When orthorhombic SnAlAgSc (No. 47) is calculated with r2SCAN, the average volume per atom is 19.4 Å3/atom.
We ran r2SCAN+U on rhombohedral manganese metastannate (No. 161) and found that its average net Bader charge per Mn atom is 1.52 e, its average net Bader charge per Sn atom is 2.57 e and its average net Bader charge per O atom is -1.36 e.
We ran r2SCAN on alpha-AgSO4 (C2/c) and found that its hole effective mass along a direction 4° from [101̄] is 1.7 m_0, its hole effective mass along a direction 20° from [101] is 3.0 m_0 and its hole mass along the b-axis is 3.2 m_0.
We ran r2SCAN on monoclinic Ca₃NCl₃ (No. 11) and found that its hole mass along the b-axis is 7.7 m_0 and its m_h* (∥ a) is 35 m_0.
Experiment gives IrP2 (P21/c) an optical gap of 1.0 eV (arsenopyrite, powder, 295 K, approximate, diffuse reflectance). When monoclinic iridium diphosphide (No. 14) is calculated with GW (G0W0 from r2SCAN), the calculated band-gap energy is 1.18 eV.
We ran r2SCAN on tetragonal Ga₂ScY₂ (No. 127) and found that its ΔH_f is -0.65 eV/atom.
We ran r2SCAN on rhombohedral PmLiS₂ (No. 166) and found that its unsigned quadrupole coupling constant (QCC) of S is 0.595 MHz and its highest S NQR frequency is 0.298 MHz.
We ran r2SCAN+rVV10 on monoclinic EuK₃P₂S₈ (No. 4) and found that its ΔH_f is -1.18 eV/atom.